Calculations on GaNbC2 (P63mc) with DFT-PBEsol yield a B_0 of 158 GPa. With DFT-PBE, we obtain for HfNbO6Sr2 (P4/mmm, #123) (+0.75% uniaxial strain along [001]) an average volume per atom of 13.9 Å^3/atom. Calculations on CdLi2Mg (Fm-3m, #225) with PET-MAD-S 1.6 (machine-learned potential) yield a formation energy from the elements of -0.17 eV/atom. With DFT-PBE, we obtain for Hf2Rh3Zn3 (P4mm, #99) (+1.5% biaxial strain in the (001) plane) an a-axis length of 4.037 angstrom, a c of 7.916 angstrom, a crystallographic density D_x of 11.10 g/cm³, a mean nearest-neighbour (NN) spacing of 2.743 angstrom, a shortest bond length from Rh to its first coordination sphere of 2.674 angstrom and a maximum distance from Rh to its first-shell neighbors of 2.856 angstrom.